formula	symmetry	case	method	remark	μ_n (photodiode) [cm² V⁻¹ s⁻¹]	hole mobility in the photodiode [cm² V⁻¹ s⁻¹]
Ca₅NbN₅	Pbcm, orthorhombic	-	AMSET (on r2SCAN's bands)	-	80.4	2.4
NaCaBiF₆	P3, trigonal	-	AMSET (on r2SCAN's bands)	-	4.2	3.4
HfTeO5	C2/c	wavelength: 193, thickness: 2000, diameter: 80, bias: 5, gap: G0W0, bands: semilocal	AMSET (on r2SCAN's bands)	-	50.9	8.1
SrZrO₃	Pnma, orthorhombic	-	AMSET (on r2SCAN's bands)	-	32.0	4.4
BaZn₂(BO₃)₂	P2₁2₁2₁, orthorhombic	wavelength: 213, thickness: 1000, diameter: 30, bias: 2, gap: G0W0, bands: semilocal	AMSET (on r2SCAN's bands)	-	15.6	0.1
Na₂GeS₃	P2₁/c, monoclinic	-	AMSET (on r2SCAN's bands)	-	7.2	7.4
Ca₇SiN₆	Pbcn, orthorhombic	wavelength: 355, thickness: 2000, diameter: 50, bias: 3, gap: G0W0, bands: semilocal	AMSET (on r2SCAN's bands)	-	69.7	3.3
Bi3InS6	R3m	-	AMSET (on HSE06's bands)	-	74.6	24.7
Sc₂MoO₆	P4₂/mnm, tetragonal	-	AMSET (on r2SCAN's bands)	-	8.7	13.4
orthorhombic Cd₂SnO₄	-	-	AMSET (on r2SCAN's bands)	-	286.9	6.1
Ba₃Sb₂S₇	C2/c, monoclinic	wavelength: 200, thickness: 2000, diameter: 50, bias: 3, gap: HSE06, bands: semilocal	AMSET (on r2SCAN's bands)	-	4.7	1.6
ZnInAsTe	R3m	-	AMSET (on r2SCAN's bands)	-	3058.3	121.4
orthorhombic ZnGeN₂	Pna2₁, orthorhombic	wavelength: 355, thickness: 2000, diameter: 50, bias: 3, gap: HSE06, bands: semilocal, shift: 0.12	AMSET (on r2SCAN's bands)	with an input set by hand	951.6	50.6
Rb₂Nb₃Cl₉	C2/m, monoclinic	-	AMSET (on r2SCAN's bands)	-	0.1	0.2
ordered W₀.₈₇₅Mo₀.₁₂₅Se₂	P6̄m2, hexagonal	-	AMSET (on HSE06's bands)	-	1461.2	1060.5
RbIn₃S₅	P2/m, monoclinic	wavelength: 355, thickness: 2000, diameter: 50, bias: 3, gap: HSE06, bands: hse06	AMSET (on HSE06's bands)	-	22.6	5.7